First-principles data

r2SCAN meta-GGA gives Sc4Ga2O (space group P21/m) an elastic constant (C11) of 141 GPa, an elastic constant (C12) of 33.5 GPa, an elastic constant (C13) of 49.7 GPa, an elastic constant (C22) of 137 GPa, an elastic constant (C23) of 47.6 GPa and an elastic constant (C33) of 156 GPa.
r2SCAN meta-GGA gives Sc4CoPd2Ag (space group R-3m) an electrons per atom (filled shells, Sc 3d) of 1.8, a band centre from the Fermi level (filled shells, Sc 3d) of -2.03 eV, an electrons per atom (filled shells, Co 3d) of 7.8, a band centre from the Fermi level (filled shells, Co 3d) of -2.02 eV, an electrons per atom (filled shells, Pd 4d) of 9.3 and a band centre from the Fermi level (filled shells, Pd 4d) of -3.68 eV.
r2SCAN+rVV10 predicts that CsAt2F (space group #123) has a nearest neighbours (At–F) of 2.63 Å and a nearest neighbours (Cs–F) of 3.10 Å.
r2SCAN+rVV10 gives La4GeSbS2 (space group #10) a wavelength (dip in reflectance) of 630 nm and a reflectance (dip in reflectance) of 29 %.